Calculated properties

[RPBE] single cobalt adatom on iridium (111) subjected to 1.5% in-plane biaxial compression (remark: the same calculation in r2SCAN+rVV10 missed its lab check on metal adatoms): adsorption energy relative to the free atom (negative = bound) = -3.348 eV
[rev-vdW-DF2] a single Ta adatom on monolayer h-BN under 3% of biaxial tension (remark: the same calculation in r2SCAN+rVV10 missed its lab check on metal adatoms): adsorption energy relative to the free atom (negative = bound) = -0.933 eV
[DFT-PBEsol] a single Al adatom on Ti(0001) under 3% of biaxial compression (remark: the same calculation in r2SCAN+rVV10 missed its lab check on metal adatoms; the program warned about an electronic state; the clean slab's structure differs between functionals): adsorption energy relative to the free atom (negative = bound) = -4.104 eV
[DFT-PBEsol] single Os adatom on uncoated InP(110) (remark: the same calculation in r2SCAN+rVV10 missed its lab check on metal adatoms; the adatom is metastable, as it's lower once it enters or rearranges the surface): adsorption energy relative to the free atom (negative = bound) = -4.976 eV
[DFT-PBEsol] lone Hf ad-atom on Os(0001) (remark: the same calculation in r2SCAN+rVV10 missed its lab check on metal adatoms): adsorption energy relative to the free atom (negative = bound) = -7.971 eV
[RPBE] single Ta adatom on uncoated NiAl(110) (remark: the same calculation in r2SCAN+rVV10 missed its lab check on metal adatoms): adsorption energy relative to the free atom (negative = bound) = -4.536 eV
[HSE06+D3(BJ)//r2SCAN+rVV10] single Hf adatom on uncoated MgO(100) (remark: the same calculation in r2SCAN+rVV10 missed its lab check on metal adatoms): adsorption energy relative to the free atom (negative = bound) = -2.053 eV
[DFT-PBEsol] adsorbed Co monomer on a pseudomorphic Ru double layer on Rh(111) (remark: the same calculation in r2SCAN+rVV10 missed its lab check on metal adatoms; the added element's arrangement is assumed): adsorption energy relative to the free atom (negative = bound) = -4.679 eV
[DFT-PBEsol] lone Fe ad-atom on Nb(110) (remark: the same calculation in r2SCAN+rVV10 missed its lab check on metal adatoms; functionals disagree on its spin): adsorption energy relative to the free atom (negative = bound) = -4.589 eV
[rev-vdW-DF2] a single Sb adatom on bare TaC(100) (remark: not checked against measurements): adsorption energy relative to the free atom (negative = bound) = -3.347 eV
[r2SCAN+rVV10] a single S adatom on Pd(111) (remark: not checked against measurements; the slab's magnetism may be an artefact): adsorption energy relative to the free atom (negative = bound) = -5.189 eV
[DFT-PBEsol] a single Ir adatom on Al(111) under 3% of biaxial compression (remark: the same calculation in r2SCAN+rVV10 missed its lab check on metal adatoms): adsorption energy relative to the free atom (negative = bound) = -7.418 eV
[HSE06+D3(BJ)//r2SCAN+rVV10] Zr on 1L 1T-HfS₂ (one adsorbed atom) (remark: the same calculation in r2SCAN+rVV10 missed its lab check on metal adatoms): adsorption energy relative to the free atom (negative = bound) = -5.151 eV
[r2SCAN+rVV10] single Cu adatom on 2 ML pseudomorphic Zn/Cu(100) (remark: this method missed its lab check on metal adatoms; a lower site may have been missed; the adatom is metastable, as it's lower once it enters or rearranges the surface; the adatom is partly embedded, or the surface buckles under it; the added element's arrangement is assumed): adsorption energy relative to the free atom (negative = bound) = -3.549 eV
[RPBE] a single Sb adatom on bare TiN(111), ending in Ti (remark: not checked against measurements; the program warned about an electronic state; the slab's magnetism may be an artefact): adsorption energy relative to the free atom (negative = bound) = -4.160 eV
[RPBE] a single Zr adatom on W(110) (remark: the same calculation in r2SCAN+rVV10 missed its lab check on metal adatoms): adsorption energy relative to the free atom (negative = bound) = -5.948 eV
[DFT-PBEsol] single Co adatom on Mo(110) with Au in a quarter of its top layer (remark: the same calculation in r2SCAN+rVV10 missed its lab check on metal adatoms; functionals disagree on its spin; the added element's arrangement is assumed): adsorption energy relative to the free atom (negative = bound) = -5.180 eV
[DFT-PBEsol] adsorbed Cu monomer on a pseudomorphic Ag double layer on Pt(111) (remark: the same calculation in r2SCAN+rVV10 missed its lab check on metal adatoms; the added element's arrangement is assumed): adsorption energy relative to the free atom (negative = bound) = -2.804 eV
[rev-vdW-DF2] single Ag adatom on a MoSe₂ monolayer (remark: the same calculation in r2SCAN+rVV10 missed its lab check on metal adatoms): adsorption energy relative to the free atom (negative = bound) = -0.697 eV
[RPBE] adsorbed Co monomer on a pseudomorphic Ti double layer on Ta(110) (remark: the same calculation in r2SCAN+rVV10 missed its lab check on metal adatoms; functionals disagree on its spin; the added element's arrangement is assumed): adsorption energy relative to the free atom (negative = bound) = -4.210 eV
[r2SCAN+rVV10] a single Sn adatom on Si(100)-(2×1), with one H on each dimer atom (remark: this method missed its lab check on metal adatoms): adsorption energy relative to the free atom (negative = bound) = -2.167 eV
[DFT-PBEsol] single F adatom on a MoTe₂ monolayer (remark: not checked against measurements): adsorption energy relative to the free atom (negative = bound) = -2.683 eV
[DFT-PBEsol] a single Mo adatom on Ag(111) under 1.5% of biaxial compression (remark: the same calculation in r2SCAN+rVV10 missed its lab check on metal adatoms): adsorption energy relative to the free atom (negative = bound) = -2.219 eV
[DFT-PBEsol] Fe/m-HfO₂(1̄11) (single adatom, clean surface) (remark: the same calculation in r2SCAN+rVV10 missed its lab check on metal adatoms; the adatom is metastable, as it's lower once it enters or rearranges the surface; functionals disagree on its spin): adsorption energy relative to the free atom (negative = bound) = -2.876 eV